{"formula": "gaseous GeH2(PH3)", "case": "name: dihydrido(phosphine)germanium", "xc": "G0W0@ωB97X-D3(BJ)//ωB97X-D3(BJ)", "remark": "not checked against measurements", "binding energy of occupied level 6 (counted from the highest, with levels of like energy grouped) [eV]": 22.3}